Formula, System, Theory, Remark, Result
"W/o-HfO2/W stack in short circuit ((001)-oriented Pca2_1 film, (110)-oriented metal)", "8 cation planes thick, bcc W strained to fit the film, abrupt single-domain model, polarization counted from cubic fluorite, with 1/2 O added and 1/2 H added for each outermost cation at its top interface, polarized away from the top interface", PBEsol on r²SCAN+rVV10 geometries, not checked against measurements, change in electron barrier height at the top interface relative to the stoichiometric interface 0.14 eV
shorted metal-ferroelectric-metal structure of Pca2_1 Hf0.5Zr0.5O2(001) with Ta-terminated TaN(111) as top and bottom electrodes, "8 cation planes thick, ordered alloy, rock-salt TaN strained to fit the film, abrupt single-domain model, polarization counted from cubic fluorite, with 1/2 O removed and 1/2 F added for each outermost cation at its top interface, polarized away from the top interface", TASK on r²SCAN+rVV10 geometries, not checked against measurements; an electrode reconstructed in the reference capacitor, change in electron barrier height at the top interface relative to the stoichiometric interface 0.19 eV
a shorted capacitor of polar (Pca21) Hf0.5Zr0.5O2 (111) between Rh(111) electrodes, "6 cation planes thick, ordered alloy, fcc Rh strained to fit the film, abrupt single-domain model, polarization counted from cubic fluorite, with 1 O removed for each outermost cation at its top interface, polarized toward the top interface", LDA on r²SCAN+rVV10 geometries, not checked against measurements, change in electron barrier height at the top interface relative to the stoichiometric interface -0.71 eV
parallel-plate capacitor of wurtzite-type Al0.67Sc0.33N(0001) with both Mo(110) plates grounded, "8 cation planes thick, ordered alloy with zigzag chains of the rarer cation, bcc Mo strained to fit the film, single domain, with In in place of all the outermost cations at its top interface, polarized away from the top interface", r²SCAN+rVV10, not checked against measurements; an interface reacted, change in electron barrier height at the top interface relative to the stoichiometric interface 0.42 eV
a shorted capacitor of tetragonal (P4mm) BaTiO3 (001) between Pt(001) electrodes, "17 cation planes thick, ending in TiO2, fcc Pt strained to fit the film, abrupt single-domain model, with Hf in place of all the outermost cations at its top interface, polarized toward the top interface, reached by spontaneous reversal from the opposite polarity", LDA on r²SCAN+rVV10 geometries, "not checked against measurements; a band edge may be pinned at the Fermi level; carriers spilled into the film in r2SCAN+rVV10, so barriers and fields reflect a pinned band edge, not the interface in the reference capacitor", shift of the top interface's electron barrier from the stoichiometric interface's (with the stoichiometric capacitor polarized the opposite way) 0.12 eV
a shorted capacitor of polar (Pca21) Hf0.5Zr0.5O2 (001) between W(110) electrodes, "8 cation planes thick, ordered alloy, bcc W strained to fit the film, abrupt single-domain model, polarization counted from cubic fluorite, with W in place of all the outermost cations and 1 O added for each outermost cation at its top interface, polarized away from the top interface", r²SCAN+rVV10, not checked against measurements; the film became distorted at an interface, change in electron barrier height at the top interface relative to the stoichiometric interface 0.90 eV
a shorted capacitor of polar (Pca21) Hf0.5Zr0.5O2 (001) between Ti-ended TiN(111) electrodes, "8 cation planes thick, ordered alloy, rock-salt TiN strained to fit the film, single domain, polarization counted from cubic fluorite, with Si in place of all the outermost cations at its top interface, polarized away from the top interface", r²SCAN+rVV10, not checked against measurements; an interface reacted; the film became distorted at an interface; the reference film became distorted at an interface, change in electron barrier height at the top interface relative to the stoichiometric interface 0.61 eV
"Mo/o-ZrO2/Mo stack in short circuit ((001)-oriented Pca2_1 film, (110)-oriented metal)", "8 cation planes thick, electrodes of bcc molybdenum strained to match the film, sharp single-domain model, polarization counted from cubic fluorite, 1/2 O removed and 1/2 F added for every outermost cation at the top interface, polarized toward the top interface", r²SCAN+rVV10, not checked against measurements, change in electron barrier height at the top interface relative to the stoichiometric interface 0.24 eV
a shorted capacitor of polar (Pca21) HfO2 (001) between Ti-ended TiN(111) electrodes, "8 cation planes thick, rock-salt TiN strained to fit the film, abrupt single-domain model, polarization counted from cubic fluorite, with 1 O added for each outermost cation at its top interface, polarized toward the top interface", LDA on r²SCAN+rVV10 geometries, not checked against measurements, change in electron barrier height at the top interface relative to the stoichiometric interface -0.34 eV
Pca2_1 Hf0.5Zr0.5O2(001) ferroelectric capacitor with RuAl(110) top and bottom electrodes in short circuit, "8 cation planes thick, ordered alloy, CsCl-type RuAl strained to fit the film, abrupt single-domain model, polarization counted from cubic fluorite, with 1/2 O removed and 1/2 F added for each outermost cation at its top interface, polarized toward the top interface", LDA on r²SCAN+rVV10 geometries, not checked against measurements, change in electron barrier height at the top interface relative to the stoichiometric interface 0.52 eV
"W/o-ZrO2/W stack in short circuit ((001)-oriented Pca2_1 film, (110)-oriented metal)", "8 cation planes thick, bcc W strained to fit the film, abrupt single-domain model, polarization counted from cubic fluorite, with 1/2 F added for each outermost cation at its top interface, polarized away from the top interface", PBEsol on r²SCAN+rVV10 geometries, not checked against measurements, change in electron barrier height at the top interface relative to the stoichiometric interface -0.26 eV
"TiN/Al0.67Sc0.33N/TiN stack in short circuit ((0001)-oriented wurtzite film, Ti-terminated (111) electrodes)", "8 cation planes thick, ordered alloy with zigzag chains of the rarer cation, rock-salt TiN strained to fit the film, abrupt single-domain model, with 1/3 H added for each outermost cation at its top interface, polarized away from the top interface", LDA on r²SCAN+rVV10 geometries, not checked against measurements; the electrode is strained by up to 5.6%, change in electron barrier height at the top interface relative to the stoichiometric interface 0.03 eV
a shorted capacitor of polar (Pca21) Hf0.5Zr0.5O2 (001) between O-ended RuO2(100) electrodes, "8 cation planes thick, ordered alloy, rutile RuO2 strained to fit the film, abrupt single-domain model, polarization counted from cubic fluorite, with 1/2 H added for each outermost cation at its top interface, polarized toward the top interface", TASK on r²SCAN+rVV10 geometries, not checked against measurements; an electrode reconstructed; sensitive to spin; sensitive to spin in the reference capacitor; the reference film became distorted at an interface, change in electron barrier height at the top interface relative to the stoichiometric interface 0.09 eV
a shorted capacitor of polar (Pca21) HfO2 (111) between Ru(0001) electrodes, "6 cation planes thick, hcp Ru strained to fit the film, abrupt single-domain model, polarization counted from cubic fluorite, with 1 O removed for each outermost cation at its top interface, polarized toward the top interface", PBEsol on r²SCAN+rVV10 geometries, not checked against measurements, change in electron barrier height at the top interface relative to the stoichiometric interface -0.62 eV
parallel-plate capacitor of wurtzite-type Al0.67Sc0.33N(0001) with both Pt(111) plates grounded, "8 cation planes thick, ordered alloy with zigzag chains of the rarer cation, fcc Pt strained to fit the film, abrupt single-domain model, with 1 N removed and 1 O added for each outermost cation at its top interface, polarized away from the top interface", RPBE on r²SCAN+rVV10 geometries, not checked against measurements, change in electron barrier height at the top interface relative to the stoichiometric interface -0.04 eV
shorted metal-ferroelectric-metal structure of Pca2_1 ZrO2(001) with Ti-terminated TiN(111) as top and bottom electrodes, "8 cation planes thick, rock-salt TiN strained to fit the film, abrupt single-domain model, polarization counted from cubic fluorite, with 1 O removed for each outermost cation at its top interface, polarized toward the top interface", r²SCAN+rVV10, "not checked against measurements; a band edge is near the Fermi level in r2SCAN+rVV10, so carriers may spill into the film; electrons in the film probably pin an interface's barrier; the film became distorted at an interface; a band edge is near the Fermi level in r2SCAN+rVV10, so carriers may spill into the film in the reference capacitor; electrons in the film probably pin an interface's barrier in the reference capacitor", change in electron barrier height at the top interface relative to the stoichiometric interface -0.11 eV